Calculated properties

Q: What does rev-vdW-DF2 give for the reaction dmap* + HCOOH* → Hdmap* + HCOO* on Cu(111) (Hdmap: 1-dimethylamino-2-propanol, dmap: 1-dimethylamino-2-propoxide) (remark: this method missed its lab check; no saddle, as the path falls straight to the products)?
A: The forward barrier on the proposed reaction coordinate, measured from the reactants adsorbed apart from each other is 0.01 eV.